With RPBE on r2SCAN geometries, we obtain for zinc diffusion via vacancies in cubic NiAl (Pm-3m) (on Ni's site, paired with a vacancy of Ni, rich limits set by the pure elements or spontaneous vacancies, ignoring other compounds) (remark: the same calculation in r2SCAN missed its lab check; an upper bound; diffusion in real samples may be far faster) an activation energy of diffusion with equilibrium vacancies, Ni-rich of 3.45 eV and an activation energy of diffusion with equilibrium vacancies, Al-rich of 2.41 eV.
Calculations on Al migration by the vacancy mechanism in ZrN (Fm-3m) (on Zr's site, paired with a vacancy of Zr, rich limits set by the pure elements or spontaneous vacancies, ignoring other compounds) with RPBE on r2SCAN geometries (remark: the same calculation in r2SCAN missed its lab check; diffusion in real samples may be far faster) yield an activation energy of diffusion with equilibrium vacancies, Zr-rich of 5.39 eV and an activation energy of diffusion with equilibrium vacancies, N-rich of 3.42 eV.
With DFT-r2SCAN, we obtain for germanium diffusion via vacancies in cubic Al3Sc (Pm-3m) (on Al's site, paired with a vacancy of Al, rich limits set by the pure elements or spontaneous vacancies, ignoring other compounds) (remark: this method missed its lab check; diffusion in real samples may be far faster) an activation energy of diffusion with equilibrium vacancies, Al-rich of 2.45 eV and an activation energy of diffusion with equilibrium vacancies, Sc-rich of 1.79 eV.
Calculations on titanium vacancy hopping in orthorhombic TiSi2 (Fddd) (self-diffusion, axes a < b < c, rich limits set by the pure elements or spontaneous vacancies, ignoring other compounds) with RPBE on r2SCAN geometries (remark: the same calculation in r2SCAN missed its lab check; an upper bound; diffusion in real samples may be far faster) yield an activation energy of diffusion with equilibrium vacancies, Ti-rich of 7.37 eV and an activation energy of diffusion with equilibrium vacancies, Si-rich of 5.83 eV.
With PBEsol on r2SCAN geometries, we obtain for Ru migration by the vacancy mechanism in Re (P63/mmc) (on Re's site, paired with a vacancy of Re) (remark: the same calculation in r2SCAN missed its lab check on differences between solutes) an intrinsic diffusion activation energy (equilibrium vacancies) of 5.47 eV and a diffusion activation energy at constant vacancy concentration of 1.98 eV.